{"compound": "AgBi2O8Te", "space_group": "C2/m, monoclinic", "method": "r2SCAN meta-GGA", "permittivity at 633 nm (ε1)": 2.5, "permittivity at 633 nm (ε2)": 3.1}
{"compound": "AuGePd5", "space_group": "P4/mmm, tetragonal", "method": "r2SCAN meta-GGA", "colour CIELAB (L*)": 79, "colour CIELAB (a*)": 3, "colour CIELAB (b*)": 5, "colour CIELAB (C*)": 6}
{"compound": "Sc3PdN", "space_group": "Pm-3m", "method": "r2SCAN meta-GGA", "reflectance (450 nm) [%]": 39, "reflectance (550 nm) [%]": 40, "reflectance (633 nm) [%]": 39, "reflectance (650 nm) [%]": 37}
{"compound": "PdAg4Zn5", "space_group": "P4/mmm", "method": "r2SCAN meta-GGA", "energy of formation [eV per atom]": -0.14}
{"compound": "C15H16N2O", "space_group": "Cc", "method": "r²SCAN+rVV10", "energy of formation [eV per atom]": -0.13}
{"compound": "Bi2Pd8Te", "space_group": "C2/m, monoclinic", "method": "r2SCAN meta-GGA", "interband ε2 (0.5 eV)": 62, "interband ε2 (0.75 eV)": 46, "interband ε2 (1 eV)": 36, "interband ε2 (1.25 eV)": 31, "interband ε2 (1.5 eV)": 24, "interband ε2 (2 eV)": 19}
{"compound": "Na4S4Th", "space_group": "C2/m, monoclinic", "method": "r²SCAN+rVV10 shifted to the HSE06 gap", "onset of direct absorption at 1 per μm [eV]": 3.61, "computed onset above band gap [eV]": 0.13, "onset of direct absorption at 10 per μm [eV]": 4.06, "direct absorption at 589 nm [per μm]": 0.00, "efficiency of an ideal solar cell 0.5 μm thick by direct absorption [%]": 0.8}
{"compound": "Mn3Na2PuS6", "space_group": "C2/m, monoclinic", "method": "r²SCAN shifted to the HSE06 gap", "refractive index at 589 nm (at 20° from b)": 2.09, "refractive index at 589 nm (at 57° from c)": 2.58, "refractive index at 589 nm (at 34° from c)": 2.98}